DFT results

trigonal ClSc₃Si₂ [No. 164] / PET-OMAD-S (machine-learned potential) / formation energy from the elements -0.9 eV atom⁻¹
trigonal AlAs₃GaIn [No. 156], +1.5% uniaxial deformation along [112̄0], cell otherwise fixed / SevenNet-0 (machine-learned potential) / wavenumber of the lowest-lying optical phonon at the Brillouin zone centre (negative if imaginary) 43.88 cm-1
hexagonal cobalt monosilicide [No. 194] / PBEsol / average DOS within approximately ±0.2 eV of the Fermi level 0.490 states/eV per atom / ΔE relative to P213 279.6 meV per atom
tetragonal CP₄Zr₄ [No. 139], (001) in-plane biaxial strain of +0.75% / SevenNet-0 (machine-learned potential) / volume per atom 24 Å³/atom
trigonal HfN₃TiZr [No. 156], (0001) in-plane biaxial strain of +0.8% / PBEsol / average DOS within approximately ±0.4 eV of the Fermi level 0.343 states/eV per atom / energy relative to the unstrained structure 2.187 meV per atom / direction-averaged in-plane stress σip (positive for tension) 3.918 GPa
monoclinic Cl₂N₂Pb₂Si [No. 12] / rVV10 / theoretical direct gap Eg,dir 2.451 eV
vanadium diselenide, isolated sheet / PBEsol (remark: without LO-TO splitting) / highest phonon wavenumber at q = 0 (without LO–TO splitting) 352 cm-1
tetragonal tungsten trisulfide [No. 130] / PBEsol / volume per atom 24 Å³/atom
trigonal CGe₂ [No. 156] / PET-OMAD-S (machine-learned potential) / volume per atom 15 Å³/atom
orthorhombic strontium titanate [No. 38], (010) in-plane biaxial strain of +2% / MACE-MPA-0 (machine-learned potential) / energy relative to the unstrained structure 9.023 meV per atom / direction-averaged in-plane stress σip (positive for tension) 5.548 GPa
tetragonal AuIn₄ [No. 139] / r²SCAN / average DOS within approximately ±0.2 eV of the Fermi level 0.391 states/eV per atom
monoclinic AgAuMg₅Zn₅ [No. 6], (010) in-plane biaxial strain of -1.5% / PBEsol / energy relative to the unstrained structure 1.565 meV per atom / direction-averaged in-plane stress σip (positive for tension) -0.980 GPa
orthorhombic Al₂Ni [No. 71], (001) in-plane biaxial strain of -2.4% / PBE / volume per atom 13 Å³/atom
trigonal tungsten disulfide [No. 164] / r²SCAN / average DOS within approximately ±0.2 eV of the Fermi level 0.372 states/eV per atom
orthorhombic ordered Zr₀.₂₅Ti₀.₇₅O₂ [No. 65] / RPBE / orientationally averaged effective hole mass (harmonic average) 2.784 m₀
orthorhombic Cu₂O₃Pb [No. 65] / LDA+U / theoretical Eg 0.0 eV